CCSD(T)//ωB97X-D3(BJ) run on gas-phase dissociative ionization e⁻ + GeCl2(PMe3) → GeCl2 + PMe3⁺ + 2 e⁻ (remark: not checked against measurements) finished: Eth (thermochemical, 0 K) = 8.94 eV
rev-vdW-DF2 run on Si(110) surface with all other sites capped by H, band of the Si-H stretch of SiH bonded to three Si (2 modes per cell) at the reacting site after the step PH3(g) → PH2* + H* (at two bonded surface atoms (bare Ge and bare Ge)), 1.3 nm² cell (remark: the product may have lower forms) finished: d_avg of the bonds involved in the stretching mode = 1.504 Å
PBEsol with a finer k-mesh on r2SCAN+rVV10 geometries run on zero-bias MIM junction of FE HfO2(111) (Pca2_1) with Ru(0001) on both sides, 6 cation planes thick, hcp Ru strained to fit the film, abrupt single-domain model, polarization counted from cubic fluorite, with 1/2 O removed and 1/2 N added for each outermost cation at its top interface, at the bottom electrode (remark: the same calculation in r2SCAN+rVV10 missed its lab check; includes any change in the interface's bonding) finished: n-type Schottky barrier for P away from the electrode relative to P toward it = -0.28 eV
r2SCAN run on zinc-blende ZnS, interstitial K (remark: this charge state isn't settled) finished: shortest K–S bond length, q = 0 = 2.65 Å
HSE06 on r2SCAN geometries run on amorphous In-Zn oxide (In:Zn = 5:1), O atom (bonded to 3 In and 1 Zn; 3.13 Å from the defect) at an O vacancy holding two H (charge +2; as one H on metal and a hydroxyl; the missing O was bonded to 3 In; nearest metals In at 1.9 Å, In at 2.2 Å, In at 2.7 Å, In at 3.1 Å and In at 3.3 Å) (remark: such values missed their lab check; a learned potential made the glass) finished: ¹⁷O quadrupolar coupling constant C_Q = -2.92 MHz
LAK on r2SCAN geometries run on amorphous ternary oxide containing gallium and zinc in a mole ratio of 5 to 1, O atom (bonded to 2 Ga; to 3 Ga without the defect; 3.83 Å from the defect) at an O vacancy (charge +2; the missing O was bonded to 3 Ga; nearest metals Ga at 1.8 Å, Ga at 2.4 Å, Ga at 2.6 Å, Ga at 2.9 Å and Ga at 3.3 Å) (remark: such values missed their lab check; a learned potential made the glass; includes a lasting rearrangement of the glass) finished: ¹⁷O quadrupolar coupling constant C_Q = 5.37 MHz
r2SCAN molecular dynamics run on O-substituted TiN(100) (11.2 O per nm² on N sites), initially bare, recoil ejection of TiO from the surface, kick along the outward normal to the group TiO as a whole with ligands that it shared with its neighbours, which has 4 Ti-O and 3 O-Ti bonds to the surface and whose Ti lies 0.88 Å below the highest atom, 0.71 nm² cell at 0 K, one trajectory after a recoil of 7.328 eV finished: net potential-energy increase ΔEp after 175.71 fs = 5.98 eV, net potential-energy increase ΔEp after 178.51 fs = 6.04 eV
r2SCAN+rVV10 run on HfO2(-111) (monoclinic, fluorinated, F coverage 18.3 nm⁻²), surface Hf atom (bonded to 4 F and 4 O; 2.3 Å below the adsorbate-free surface's top heavy atom) beside intact adsorbed N2H4, coverage 0.76 per nm² (remark: the surface is metastable, as it has a lower form; a bond of the surface opens) finished: minimum bond distance r_min(Hf–F) = 1.94 Å, d_max(Hf–F) = 2.25 Å, minimum bond distance r_min(Hf–O) = 2.06 Å, d_max(Hf–O) = 2.31 Å
PBEsol on r2SCAN geometries run on NbN (space group P-6m2), Pt on Nb's site (remark: not checked against measurements) finished: solution energy of Pt relative to bulk Pt and bulk Nb = 4.55 eV
HSE06 on r2SCAN+rVV10 geometries run on monoclinic ZrO2, space group P21/c, doped with gallium (6.25% of cation sites) and containing 1.56% compensating oxygen vacancies, clamped to the polar phase's (001) plane at +1% biaxial strain, in its own lowest orientation, one quasi-random Zr30Ga2O63 cell (remark: not checked against measurements) finished: energy relative to the polar o-phase (Pca2_1) film = -61.5 meV per formula unit
PBEsol on r2SCAN geometries run on ZrC (space group Fm-3m, No. 225), Ti incorporated on the Zr sublattice (remark: not checked against measurements) finished: solution energy of Ti relative to bulk Ti and bulk Zr = 0.58 eV
r2SCAN with a full core hole run on amorphous In-Ga-Zn oxide (In:Ga:Zn = 1:1:4), O atom (neighbours Ga at 1.86 Å (which has 4 O), Zn at 1.95 Å (4 O), Zn at 1.95 Å (4 O)), defect-free, quenched sample 5, 1 eV broadening, energy scale calibrated to ZnO's measured peak (remark: not checked against measurements; a learned potential made the glass) finished: O K-edge XANES peak height (absolute cross section, peak 1 of 2) = 0.99 Mb, X-ray absorption cross-section σ at the 2nd of 2 O K-edge peaks = 1.04 Mb